Calculated properties

PdAs2 [Pa-3] | G0W0@HSE06 with spin-orbit coupling | E$_{inv}$ (G0W0, negative for inverted bands): 0.77 eV | G₀W₀ margin of the topological class: 0.77 eV
Li$_2$SnSiS$_4$ [#121] | G0W0@HSE06 with spin-orbit coupling | E$_{inv}$ (G0W0, negative for inverted bands): 3.37 eV | G₀W₀ margin of the topological class: 3.37 eV
K$_2$NaGaAs$_2$ [#72] | G0W0@HSE06 with spin-orbit coupling | E$_{inv}$ (G0W0, negative for inverted bands): 1.99 eV | G₀W₀ margin of the topological class: 1.99 eV